{"formula": "InGaZnO₄ with an amorphous structure", "case": "Zn atom (bonded to 5 O at 1.92 to 2.34 Å), pristine structure from quench run 1", "xc": "LAK on r2SCAN geometries", "remark": "such values missed their lab check; a learned potential made the glass", "quadrupole coupling C_Q of ⁶⁷Zn [MHz]": 18.6}